First-principles data

formula & symmetry & system & theory & Bader charge on Be for defect charge state q = 0 [e] & Bader charge on Be for defect charge state q = -2 [e] \\
\hline
ZrSiO4 & I41/amd & Be on Si's site & r2SCAN & 1.76 & 1.76 \\